Simulation summary

| Crystal | Space group | System | Method | V/N [Å³/atom] |
|---|---|---|---|---|
| Ca<sub>4</sub>CoO<sub>5</sub> | R-3m | - | r2SCAN+U+rVV10 | 13 |
| HoIrAl | Pnma | - | DFT-PBE | 19 |
| Li<sub>3</sub>LuBi<sub>2</sub> | I-42d | - | DFT (r2SCAN) | 27 |
| Ta<sub>2</sub>NbBr<sub>2</sub>Cl<sub>5</sub> | C2/m | - | r2SCAN+rVV10 | 24 |
| AgAuBr<sub>3</sub>Cl | C2 | - | r2SCAN+rVV10 | 27 |
| GdRh2Si2 | I4/mmm | - | DFT (r2SCAN) | 16 |
| osmium tetraphosphide | C2/m | no spin | DFT (r2SCAN) | 16 |
| BeCN<sub>2</sub> | Pc | no spin | DFT (r2SCAN) | 9 |